First-principles data

At the DFT-r2SCAN level, the trigonal Be15Pd2Li(10-10) surface (P3m1) shows a surface formation energy of 2.12 J/m^2.
According to DFT-r2SCAN, the monoclinic Ti7AlKO16(001) surface (Pm) has a surface formation energy of 0.16 J/m^2.
According to DFT-r2SCAN, the tetragonal Sc2GeSiO2(102) surface (P-4m2) has a surface formation energy of 1.09 J/m^2.
At the DFT-r2SCAN level, the (110) surface of TaON (C2/m) shows a surface formation energy of 1.00 J/m^2.
According to DFT-r2SCAN, the rhombohedral Lu3GdO6(01-12) surface (R3) has a surface formation energy of 1.27 J/m^2.
At the DFT-r2SCAN level, the hexagonal NaGeN(11-22) surface (P63mc) (remark: may be polar) shows a surface formation energy of 0.88 J/m^2.
According to DFT-r2SCAN, the orthorhombic Ga4In2Li(120) surface (Fmmm) has a surface formation energy of 0.51 J/m^2.
According to DFT-r2SCAN, the (10-12) surface of Zn3BeAl8O16 (P63mc) (remark: may be polar) has a surface formation energy of 1.96 J/m^2.
At the r2SCAN+rVV10 level, the cubic PbZr6Te(110) surface (Pm-3) shows a surface formation energy of 1.53 J/m^2.
According to DFT-r2SCAN, the triclinic Zr7MgO15(-311) surface (P-1) has a surface formation energy of 1.09 J/m^2.
At the DFT-r2SCAN level, the (11-23) surface of Al3CrS6 (R3) (remark: may be polar) shows a surface formation energy of 0.62 J/m^2.
According to DFT-r2SCAN, the monoclinic Ti2K2Cs4O7(10-1) surface (P21/c) has a surface formation energy of 0.30 J/m^2.
According to DFT-r2SCAN, the (010) surface of PtSiS (Pca21) has a surface formation energy of 0.71 J/m^2.
According to r2SCAN+rVV10, the rhombohedral InGeF6(2-1-13) surface (R-3) (remark: perhaps lowered by a distortion) has a surface formation energy of 0.05 J/m^2.
At the r2SCAN+U level, the monoclinic Ta4Cu2O11(11-1) surface (C2/c) shows a surface formation energy of 1.23 J/m^2.
At the DFT-r2SCAN level, the trigonal HgGe5Si2SbAs(01-14) surface (P3m1) (remark: may be polar) shows a surface formation energy of 0.83 J/m^2.